Computed values

We ran mTASK on ordered Mg0.5Cd0.5S0.5Se0.5 (010) [Pmc21, orthorhombic] (21.5 Å film) and found that its electron affinity is 2.89 eV.
When sulfur incorporated on the phosphorus sublattice (site 3 of 7) in In4GaAl2P7 [Imm2, orthorhombic] (1 in 14) is calculated with DFT-HSE06 (remark: doubtful: it includes the strain energy of another functional's geometry), the substitution energy is 0.64 eV.
When the (110) surface of TaCo2In [Fm-3m] (4.3 Å film) is calculated with DFT-PBEsol, the work function is 4.43 eV.
We ran DFT-r2SCAN on B substituting for Si in Rb2SiS3 [C2/m] (1 in 6) (remark: doubtful) and found that its computed widest gap near the Fermi level is 2.034 eV.
When A15 W3Si is calculated with DFT-r2SCAN, the bulk modulus is 298 GPa.
We ran MGGAC on the (110) surface of CuPtSb [F-43m] (12.9 Å film) and found that its density of states within about 0.2 eV of the Fermi level is 0.432 states/eV per atom.
We ran r2SCAN+D3(BJ) on Pd5Ag2Te [I4mm, tetragonal] and found that its density of states within about 0.4 eV of the Fermi level is 0.419 states/eV per atom.
When neutral interstitial hydrogen in Sr2Pd6BSi [C2/m, monoclinic] (30-atom cell) is calculated with DFT-PBEsol, the density of states within about 0.4 eV of the Fermi level is 0.378 states/eV per atom.
We ran DFT-HSE06 on the (010) surface of Hf3BSe3 [P21/m] (7.1 Å film) (remark: doubtful) and found that its computed smallest direct gap is 0.500 eV.
When Cl substituting for O in cubic BaFeO3 [Pm-3m] (1 in 24) is calculated with WC, the density of states within about 0.4 eV of the Fermi level is 0.236 states/eV per atom and the spin polarisation near the Fermi level is -25.11 %.
We ran DFT-HSE06 on zinc incorporated on the calcium sublattice in cubic calcium difluoride (1 in 8) and found that its lattice constant a is 5.453 Å, its mean distance from the doped site to its 8 nearest neighbours is 2.309 Å and its change in volume per atom is -0.786 %.
When Au2GeO3 [Cc, monoclinic] is calculated with DFT (LDA) (remark: doubtful: it relaxed to a cell whose proportions differ from the given one's by over 8%), the volume is 14.2 Å³ per atom.
We ran DFT-r2SCAN on Pd substituting for Rh in ScRhTe [F-43m] (1 in 8) and found that its lattice constant a is 6.296 Å, its mean distance from the doped site to its 8 nearest neighbours is 2.764 Å and its change in volume per atom is 0.964 %.
When Al4Ga2AsP5 [P1] is calculated with DFT-r2SCAN (remark: doubtful), the mean electron effective mass is 0.34 electron masses.
When a neutral iron antisite on the vanadium site in Ti2V3Fe [R-3m, rhombohedral] (24-atom cell, from the pure elements) is calculated with DFT-HSE06 (remark: doubtful: it includes the strain energy of another functional's geometry), the formation energy is 1.06 eV.
We ran DFT-r2SCAN on MnFe2F8 (110) [I-42m, tetragonal] (10.0 Å film) (remark: not the ground state) and found that its electron affinity is 7.00 eV.